DFT results

compound	space group	system	functional	DFT-PBE energy gap Eg [eV]
In2Zn2La	I4/mmm	compare: elements	DFT (PBE)	0.00
SrPtGe	Pnma	compare: structure	DFT (PBE)	0.00